According to DFT-PBEsol, YAlN2 (P2/m) has a D_calc of 5.180 g/cm^3, an average nearest-neighbor distance of 2.159 angstrom, a cell parameter a of 5.564 angstrom, a b of 3.184 angstrom, a unit-cell parameter c of 7.813 angstrom and a lattice parameter β (conventional cell) of 90.80 degrees.
According to DFT-r2SCAN, ordered Ga0.5Al0.5Sb (R3m) has a calculated VBM–CBM gap of 0.6 eV.
According to DFT-HSE06, Y2CuGe (Amm2) (remark: without LO-TO splitting) has a highest phonon wavenumber at q = 0 (without LO–TO splitting) of 196 cm^-1.
At the PET-OMat-S (machine-learned potential) level, Zn4SeTe3 (P3m1) shows a C44 of 17.89 GPa, a ν_VRH of 0.296, an aggregate compressional wave velocity V_P of 3.699 km s⁻¹, a transverse elastic wave velocity in the polycrystal of 1.991 km s⁻¹ and an elastic Debye temperature θ_D of 217.7 K.
At the rSCAN level, IrSn2 (Fm-3m) shows a near-Fermi-level density of states (DOS, window half-width ≈ 0.2 eV) of 0.403 states/eV per atom and an average v_F of 8.116 10⁵ m/s.
Experimentally, unstrained WSe2 (2H, P63/mmc) has a smallest direct gap of 1.71 eV (77 K, A exciton transition energy, exciton binding not added). According to DFT (LDA), 3R-WSe2 (R3m) (+0.5% biaxial strain in the (0001) plane) has a calculated direct band gap of 1.665 eV.
According to DFT-PBEsol, Nb3TiC2Sn2 (P3m1) (remark: doubtful: the average over energy may be far from the value at the Fermi level itself, and can even change the other way) has a near-Fermi-level density of states (DOS, window half-width ≈ 0.2 eV) of 0.524 states/eV per atom.
According to TM, Zr3W (Pm-3n) has a near-Fermi-level density of states (DOS, window half-width ≈ 0.2 eV) of 1.608 states/eV per atom.